Simulation summary

β-Si3N4 (0001) with surface densities of 6.0 nm⁻² for OH and 6.0 nm⁻² for NH, Al atom (bonded to 2 C and Cl, and to O of the surface) of intact adsorbed AlMe2Cl, adsorbed at an areal density of 0.67/nm² | r²SCAN+rVV10 (remark: the surface is metastable, as it has a lower form; a bond of the surface opens) | d(Al–C): 1.96 Å | d(Al–Cl): 2.27 Å | adsorbate–substrate bond distance d(Al–O): 1.82 Å | z − z(top heavy atom of the adsorbate-free surface): 1.7 Å